| formula | space group | case | functional | calculated Eg^dir [eV] | lab value |
|---|---|---|---|---|---|
| orthorhombic CsO | Immm, #71 | (001) plane strained biaxially by +2.4%, remaining dimensions unchanged | r²SCAN | 2.078 | - |
| rhombohedral LaAlO3 | R-3c, #167 | (0001)-plane biaxial strain: +0.5% | PBE0@PBE | 6.718 | unstrained LaAlO3 (perovskite, R-3c): band gap 5.6 eV |
| tetragonal NiSi3P4 | I-42m, #121 | (001)-plane biaxial strain: +2% | PBEsol | 0.412 | - |
| zinc-blende AlAs | - | (110)-plane biaxial strain: -0.75% | HSE03 | 2.720 | unstrained AlAs (cubic, F-43m): smallest direct gap 2.95 eV |
| cubic BeWO4 | F-43m, #216 | - | GW (G0W0 from PBE) | 7.156 | - |
| B3 BeTe | - | (001)-plane biaxial strain: +0.75% | PBE | 3.545 | unstrained BeTe (F-43m): smallest direct gap 4.2 eV |
| rhombohedral NaAsCO | R3m, #160 | - | HSE06 | 3.868 | - |
| hexagonal Li3P | P63/mmc | - | HSE06 | 2.891 | - |
| LiInO2 | I41/amd | - | PBEsol | 2.645 | - |
| tetragonal B2NAs | P-4m2, #115 | (001)-plane biaxial strain: +2% | HSE06 | 0.839 | - |
| B1 CsF | - | at a pressure of 6 GPa | GW (G0W0 from PBE) | 8.160 | - |
| wurtzite AlN | P63mc | +1.5% uniaxial strain along [1-100] | PBEsol | 3.999 | unstrained AlN (2H, P63mc): band gap 6.2 eV (direct) |